r²SCAN+rVV10 gives PbCdGe2Cl8 in P-1 a magnitude of the Ge quadrupole coupling constant of 35.7 MHz and a highest pure quadrupole resonance frequency of germanium of 5.55 MHz.

r²SCAN gives In2MoO6 in P42/mnm, #136 a main component Vzz of the EFG tensor at In of 3.77 ×10²¹ V/m², an In-site field-gradient asymmetry parameter of 0.72, a magnitude of the In quadrupole coupling constant of 70.4 MHz, a highest pure quadrupole resonance frequency of indium of 11.2 MHz, a main component Vzz of the EFG tensor at Mo of 4.19 ×10²¹ V/m² and a Mo-site field-gradient asymmetry parameter of 0.05.

r²SCAN gives K2Tl(CO3)2 in C2/m a distance between the nearest carbon and oxygen atoms of 1.26 angstrom, a distance between the nearest thallium and oxygen atoms of 2.44 angstrom and a distance between the nearest potassium and oxygen atoms of 2.75 angstrom.

r²SCAN+rVV10 predicts that La4CoBi2 in I4/mmm has a net spin moment with SOC of 0.58 μB per formula unit.

r²SCAN gives Pt2RhSb in P4/mmm, #123 a ħω_p (intraband, unscreened) of 2.84 eV, a lowest plasmon energy of 22.51 eV, a solar energy absorption of an opaque layer of 43 %, a T_lum (film thickness 10 nm) of 11 %, an energy width ΔE of the hyperbolic window of 0.00 eV and a mean imaginary part of the interband dielectric function from 800 to 2500 nm of 21.

r²SCAN with spin–orbit coupling predicts that Ba2CdSi2O7 in P-421m, #113 has an electronic band gap at the r2SCAN+SOC level of 3.94 eV.

r²SCAN predicts that Y4Rh7Sb6 in Im-3m has an occupation n_4d per Y atom of 2.2, an occupied Y 4d band center relative to the Fermi level of -3.18 eV, an occupation n_4d per Rh atom of 8.4, an occupied Rh 4d band center relative to the Fermi level of -2.83 eV, an occupation n_5s per Sb atom of 1.5 and an occupied Sb 5s band center relative to the Fermi level of -10.56 eV.

r²SCAN+rVV10 predicts that C10H6CdN12 in I41/amd has a second-order elastic constant C11 of 53.9 GPa, a second-order elastic constant C12 of 31.8 GPa, a second-order elastic constant C13 of 6.5 GPa, a second-order elastic constant C33 of 45.3 GPa, a second-order elastic constant C44 of 2.6 GPa and a second-order elastic constant C66 of -0.2 GPa.

r²SCAN+rVV10 predicts that Ag2HfTe3 in P21/m, #11 has an occupation n_4d per Ag atom of 9.8, an occupied Ag 4d band centre relative to the VBM of -5.10 eV, an occupation n_5d per Hf atom of 2.9, an occupied Hf 5d band centre relative to the VBM of -3.12 eV, an occupation n_5s per Te atom of 1.8 and an occupied Te 5s band centre relative to the VBM of -11.49 eV.

r²SCAN gives CaPtAl5 in P4/mmm, #123 a calcium 3d density of states at the Fermi energy per eV per calcium atom of 0.29, a platinum 5d density of states at the Fermi energy per eV per platinum atom of 0.14 and an aluminum 3p density of states at the Fermi energy per eV per aluminum atom of 0.20.

r²SCAN gives ordered CaGa0.5Al0.5 in Cmcm, #63 an abs. cross section per particle volume (small sphere in water, 400–700 nm) of 22 μm²/μm³ and an abs. cross section per particle volume (small sphere in water, 700–1350 nm) of 5.0 μm²/μm³.

r²SCAN gives ScHf2Zr4Ti in P4/mmm a Fermi-level density of states g(EF) in the presence of SOC of 1.53 per eV per atom and a SOC-corrected cohesive energy of 5.29 eV per atom.

r²SCAN predicts that SrPd4Cu2Ga in R-3m, #166 has a strontium 4d density of states at the Fermi energy per eV per strontium atom of 0.20, a palladium 4d density of states at the Fermi energy per eV per palladium atom of 0.14, a copper 3d density of states at the Fermi energy per eV per copper atom of 0.082, a gallium 4s density of states at the Fermi energy per eV per gallium atom of 0.082 and a gallium 4p density of states at the Fermi energy per eV per gallium atom of 0.32.

r²SCAN+rVV10 predicts that Ba2Pd3ZnSb4 in P-4m2, #115 has an occupation n_5s per Sb atom of 1.7, an occupied Sb 5s band center relative to the Fermi level of -9.51 eV, an occupation n_5p per Sb atom of 3.9 and an occupied Sb 5p band center relative to the Fermi level of -3.08 eV.

r²SCAN predicts that La2NiIr4Ge3 in P-4m2, #115 has a magnetization M of 0.00 Bohr magnetons per atom.

r²SCAN predicts that SrPd6As4 in P-6m2, #187 has a bulk modulus B0 of 128 GPa.